Calculated properties

When an added W atom in a-Si2N2O (charge +2 e, most stable site in each amorphous cell, cell-averaged) is calculated with r2SCAN meta-GGA (remark: this method missed its lab check; a learned potential made the glass; the guest binds to a flaw of the glass in some cells), the nearest-neighbor distance of W is 1.85 angstrom.